First-principles data

1. Cu4AgAu3 (I4/mmm): r²SCAN interband ε2 (0.5 eV) 40, interband ε2 (0.75 eV) 12, interband ε2 (1 eV) 4.6, interband ε2 (1.25 eV) 2.5, interband ε2 (1.5 eV) 1.6, interband ε2 (2 eV) 6.0
2. ScZr2NiAu2Al3 (Amm2): r²SCAN interband ε2 (0.5 eV) 56, interband ε2 (0.75 eV) 47, interband ε2 (1 eV) 40, interband ε2 (1.25 eV) 32, interband ε2 (1.5 eV) 26, interband ε2 (2 eV) 22
3. Hf2NbCo (P4/mmm): r²SCAN interband ε2 (3 eV) 16, interband ε2 (5 eV) 11
4. CaNiAs2 (P4/nmm): r²SCAN interband ε2 (0.5 eV) 100, interband ε2 (0.75 eV) 46, interband ε2 (1 eV) 18, interband ε2 (1.25 eV) 8.8, interband ε2 (1.5 eV) 8.8, interband ε2 (2 eV) 7.8
5. SrY2Ge2 (P4/mbm): r²SCAN interband ε2 (0.5 eV) 18, interband ε2 (0.75 eV) 15, interband ε2 (1 eV) 19, interband ε2 (1.25 eV) 19, interband ε2 (1.5 eV) 16, interband ε2 (2 eV) 16
6. La6SiP2Te3 (C2/m): r²SCAN+rVV10 interband ε2 (0.5 eV) 1.7, interband ε2 (0.75 eV) 1.6, interband ε2 (1 eV) 3.9, interband ε2 (1.25 eV) 5.3, interband ε2 (1.5 eV) 5.5, interband ε2 (2 eV) 3.7
7. Rb3Ag2CdCl9 (P-3m1): r²SCAN+rVV10 interband ε2 (0.5 eV) 20, interband ε2 (0.75 eV) 13, interband ε2 (1 eV) 5.7, interband ε2 (1.25 eV) 2.3, interband ε2 (1.5 eV) 2.5, interband ε2 (2 eV) 0.48
8. Sc2NiPdC (P4/mmm): r²SCAN interband ε2 (3 eV) 6.2, interband ε2 (5 eV) 8.9
9. TiV2Ni (P4mm): r²SCAN interband ε2 (0.5 eV) 108, interband ε2 (0.75 eV) 77, interband ε2 (1 eV) 49, interband ε2 (1.25 eV) 41, interband ε2 (1.5 eV) 36, interband ε2 (2 eV) 24
10. Sr2Pd3Ag (P63/mmc): r²SCAN interband ε2 (0.5 eV) 32, interband ε2 (0.75 eV) 41, interband ε2 (1 eV) 27, interband ε2 (1.25 eV) 23, interband ε2 (1.5 eV) 20, interband ε2 (2 eV) 17
11. CaMgPt2P2 (Pmc2_1): r²SCAN interband ε2 (3 eV) 15, interband ε2 (5 eV) 7.4
12. BaPd6Ag6 (Immm): r²SCAN interband ε2 (3 eV) 9.8, interband ε2 (5 eV) 4.7
13. Ce2Rh3Be (R-3m): r²SCAN interband ε2 (3 eV) 22, interband ε2 (5 eV) 9.2
14. Nb2WCr (P4/mmm): r²SCAN interband ε2 (0.5 eV) 64, interband ε2 (0.75 eV) 44, interband ε2 (1 eV) 38, interband ε2 (1.25 eV) 34, interband ε2 (1.5 eV) 28, interband ε2 (2 eV) 23
15. U2PS (R-3m): r²SCAN interband ε2 (3 eV) 7.9, interband ε2 (5 eV) 7.7
16. ScPd6Tl (P4/mmm): r²SCAN interband ε2 (3 eV) 15, interband ε2 (5 eV) 6.3
17. Ti4NbPt5 (P4/mmm): r²SCAN interband ε2 (0.5 eV) 26, interband ε2 (0.75 eV) 18, interband ε2 (1 eV) 28, interband ε2 (1.25 eV) 39, interband ε2 (1.5 eV) 40, interband ε2 (2 eV) 24
18. VMnP (P-62m): r²SCAN interband ε2 (3 eV) 14, interband ε2 (5 eV) 7.9
19. ScHfRuGa (P4mm): r²SCAN interband ε2 (3 eV) 19, interband ε2 (5 eV) 13
20. Ag2Au3Zn4 (C2/m): r²SCAN interband ε2 (0.5 eV) 79, interband ε2 (0.75 eV) 44, interband ε2 (1 eV) 21, interband ε2 (1.25 eV) 9.7, interband ε2 (1.5 eV) 5.2, interband ε2 (2 eV) 3.5
21. NaYPd6O8 (Pm-3): r²SCAN interband ε2 (0.5 eV) 15, interband ε2 (0.75 eV) 7.1, interband ε2 (1 eV) 7.0, interband ε2 (1.25 eV) 14, interband ε2 (1.5 eV) 11, interband ε2 (2 eV) 11
22. SrCu2Ga (Pmmn): r²SCAN interband ε2 (3 eV) 4.3, interband ε2 (5 eV) 5.5
23. Ag2AuGa (P4/mmm): r²SCAN interband ε2 (3 eV) 5.1, interband ε2 (5 eV) 4.6
24. Ti2MnRh3 (Cmmm): r²SCAN interband ε2 (0.5 eV) 35, interband ε2 (0.75 eV) 34, interband ε2 (1 eV) 30, interband ε2 (1.25 eV) 30, interband ε2 (1.5 eV) 27, interband ε2 (2 eV) 23